Computed values

compound  symmetry  functional  result  experiment
V2W3C5  P-6m2  r2SCAN meta-GGA  largest site-resolved magnetic moment 0.67 μB; spontaneous magnetization 0.00 T; absolute value of the spin polarization at EF 0.0 %; energy of the lowest non-ferromagnetic order relative to the ferromagnetic state -4 meV per magnetic atom  -
C2 Ta1 Ti2  Cm  r2SCAN meta-GGA  ΔHf -0.87 eV/atom  -
Pt1 Te1  P-3m1  r2SCAN+rVV10  crystal density 10.40 g/cc; energy relative to the most stable decomposition products 72 meV/atom; E_coh 4.61 eV/atom; density of states at the Fermi level 0.51 per eV per atom  -
Mn1 O6 Se2 Tl2  R-3m  r2SCAN meta-GGA  ΔHf -1.12 eV/atom  -
ordered K₀.₅Na₀.₅Te  P6₃/mmc  r2SCAN+rVV10  V/N 37.0 Å^3/atom  -
HfPtGe  Pnma  r2SCAN meta-GGA  K0 190 GPa  -
potassium scandium tungstate (KScW₂O₈)  P-3m1  r2SCAN meta-GGA  crystal density 4.60 g/cc; energy relative to the most stable decomposition products 26 meV/atom; E_coh 6.32 eV/atom  -
VOBr2  C2/c  r2SCAN+U+rVV10  V/N 23.6 Å^3/atom  -
Al1 Be2 Cu1 Se4  Pc  HSE06 hybrid DFT  calculated smallest direct gap 3.23 eV; crystal density 4.55 g/cc; energy relative to the most stable decomposition products 21 meV/atom  -
Sc2CoNiGa2  Pmc21  DFT (PBE)  ΔHf -0.59 eV/atom  -
cesium iodide (CsI)  P-6m2  HSE06 hybrid DFT  calculated bandgap energy 4.59 eV  CsI (Pm-3m): band gap 6.37 eV
Ba1 Ge2 Hg1 Se6  P1  r2SCAN+rVV10  calculated bandgap energy 1.81 eV  -